C11b Ti2Pd(101) slab, 14.7 Å thick film by DFT-LDA -> calculated band gap 0.0 eV